Calculated properties

- Ti2Nb2MoCo3 (P4/mmm), 4 + 4 superlattice: r2SCAN (remark: doubtful: it includes the strain energy of another functional's geometry) formation energy -0.20 eV per atom
- ordered YSi0.5Ge0.5 (#38), 1/1 SL: optB86b-vdW density of states within about 0.4 eV of the Fermi level 0.533 states/eV per atom
- Sr2Au3Al4As (#115): optB88-vdW density of states within about 0.4 eV of the Fermi level 0.435 states/eV per atom
- Zr2HfTiSi4 (P21), 2 + 2 superlattice: PET-MAD-S 1.6 (machine-learned potential) shear modulus (Hill average) 90.73 GPa, Young's modulus (Hill average) 222.2 GPa, Poisson's ratio (Hill average) 0.224, longitudinal speed of sound in a polycrystal 6.301 km/s, transverse speed of sound in a polycrystal 3.756 km/s, elastic Debye temperature 483.1 K
- Zr3Ti3Sn2 (P-6m2), 1 + 1 superlattice: MACE-MPA-0 (machine-learned potential) formation energy -0.30 eV per atom
- BaLaCuS3 (#11): PBEsol (remark: doubtful) hole mass (harmonic mean over directions) 1.475 m_e
- HfZrAl (#12), 2/2 SL: r²SCAN-L (remark: doubtful: it includes the strain energy of another functional's geometry) formation energy -0.27 eV per atom
- Hg3S2Se (#9): HSE06 computed band gap 0.17 eV